According to PBEsol, the (20-21) surface of ZrN (P63/mmc) has an electron work function of 3.78 eV. Experiment gives ZrN (Fm-3m) a work function of 3.9 eV.
According to r²SCAN, the (103) surface of MnGaAl2As4 (I-42m) has an electron work function of 5.19 eV.